Simulation summary

## Ru(cyclo[CCHCHCHCH])(C2H5)(CO)2 adsorbed on Ru(10-15)
rev-vdW-DF2 results
shortest Ru_ads–Ru_surf distance: 2.62 Å
minimum bond length from adsorbed-species carbon to surface ruthenium: 2.02 Å
minimum bond length from adsorbed-species oxygen to surface ruthenium: 2.21 Å
longest ruthenium-carbon bond length in the adsorbate: 2.52 Å
carbon–hydrogen bond length in the adsorbate: 1.15 Å
maximum C–C bond distance in the adsorbate: 1.53 Å